In2GaAlSb4 (Amm2), -0.5% biaxial strain in the (001) plane | MACE-MPA-0 (machine-learned potential) | strain energy: 0.280 meV/atom | average in-plane normal stress (+ tensile, − compressive): -0.274 GPa
MoCo₃Si₄ (R3), +1.5% biaxial strain in the (10-10) plane | MACE-MPA-0 (machine-learned potential) | strain energy: 6.025 meV/atom | average in-plane normal stress (+ tensile, − compressive): 5.324 GPa